Task: estimate the PBEsol result for InPt2Y2 (P4/mbm, no. 127) (remark: doubtful).
Answer: density of states within about 0.2 eV of the Fermi energy 0.529 states/eV per atom

Q: What does HSE06 give for a neutral Au-site vacancy (V_Au) in BiAuSr (F-43m, no. 216) (24-atom cell, from the pure elements) (remark: doubtful: it includes the strain energy of another functional's geometry)?
A: The formation enthalpy is 0.26 eV.